Computed values

When slip by [001] on (110) in RuTi [Pm-3m] is calculated with RPBE on r²SCAN geometries (remark: not checked against measurements), the unstable stacking fault energy (relaxed only along the normal) is 1955 mJ/m².
When slip by 1/2[1-10] on (111) in AlSb [F-43m] (in the shuffle set, with 10×10²⁰ free electrons per cm³) is calculated with HSE06 on r²SCAN geometries (remark: not checked against measurements), the unstable stacking fault energy (relaxed only along the normal) is 717 mJ/m².
We ran LDA on r²SCAN geometries on slip along [0001] on the (10-10) plane of hexagonal indium nitride [P6_3mc] (cut between adjacent atomic planes with a spacing of 2.05 Å) (remark: not checked against measurements; a relaxation didn't converge; the crystal came apart on this path, so it's no barrier to slip) and found that its unstable stacking fault energy (relaxed only along the normal) is 3346 mJ/m².
When slip by 1/3[-12-10] on (10-10) in GaN [P63mc] (between atomic planes 1.79 Å apart, under 3% compressive strain along the plane's normal, counting the work against that constant stress) is calculated with PBEsol on r²SCAN geometries (remark: not checked against measurements), the unstable stacking fault energy (relaxed only along the normal) is 2555 mJ/m².
When 1/2[1-10](110) slip in cubic platinum dialuminide [Fm-3m] (cut between adjacent atomic planes with a spacing of 2.09 Å) is calculated with DFT-r2SCAN (remark: not checked against measurements), the unstable stacking fault energy (also relaxed sideways) is 860 mJ/m² and the fraction of the slip at the energy's maximum (also relaxed sideways) is 0.5.
We ran RPBE on r²SCAN geometries on 1/3[-12-10](10-11) slip in hexagonal rhenium [P6_3/mmc] (remark: not checked against measurements) and found that its unstable stacking fault energy (relaxed only along the normal) is 1643 mJ/m².
We ran HSE06 on r²SCAN geometries on 1/2[1-10](111) slip in cubic zinc sulfide [F-43m] (shuffle-set slip, εzz = −3% (z along the slip-plane normal), with the work term for the corresponding constant stress) (remark: not checked against measurements) and found that its unstable stacking fault energy (also relaxed sideways) is 781 mJ/m².
We ran PBEsol on r²SCAN geometries on 1/2[1-10](111) slip in tetragonal titanium aluminide [P4/mmm] (biaxially stretched by 2% in the plane) (remark: not checked against measurements) and found that its unstable stacking fault energy (relaxed only along the normal) is 935 mJ/m².
We ran LDA on r²SCAN geometries on 1/3[2-1-10](0001) slip in hexagonal cadmium selenide [P6_3mc] (shuffle set) (remark: not checked against measurements) and found that its unstable stacking fault energy (also relaxed sideways) is 404 mJ/m².
We ran HSE06 on r²SCAN geometries on 1/3[2-1-10](0001) slip in hexagonal silicon carbide [P6_3mc] (4H, shuffle-set plane, p-type with a carrier concentration of 10×10²⁰ cm⁻³) (remark: not checked against measurements) and found that its unstable stacking fault energy (relaxed only along the normal) is 4255 mJ/m².
We ran DFT-r2SCAN on 1/6[11-2](111) slip in cubic carbon [Fd-3m] (slip between the narrowly spaced planes (glide set), 3% out-of-plane tension, p–V-type work against that constant normal stress counted) (remark: not checked against measurements) and found that its unstable stacking fault energy (relaxed only along the normal) is 5583 mJ/m², its fraction of the slip at the energy's maximum (relaxed only along the normal) is 0.5, its greatest restoring stress (relaxed only along the normal) is 134.02 GPa and its fault energy after the whole slip (relaxed only along the normal) is 118 mJ/m².
When slip along [010] on the (101) plane of orthorhombic platinum monogermanide [Pnma] (cut between planes with d = 1.60 Å, axes chosen so that c > a > b) is calculated with PBEsol on r²SCAN geometries (remark: not checked against measurements), the unstable stacking fault energy (relaxed only along the normal) is 781 mJ/m².